| crystal | symmetry | theory | remark | result |
|---|---|---|---|---|
| tetragonal Ru-Ni-Ga compound RuNi2Ga3 | P4/mmm | MVS | - | near-Fermi-level density of states (DOS, window half-width ≈ 0.2 eV) 0.365 states/eV per atom |
| tetragonal Li-Ag-Cu compound Li2AgCu2 | I4/mmm | vdW-DF-cx | doubtful: it includes the strain energy of another functional's geometry | energy of mixing ΔE_mix (reference states: Ag3Cu2 and Li3Cu2, both in space group I4/mmm) -68.76 meV atom⁻¹ |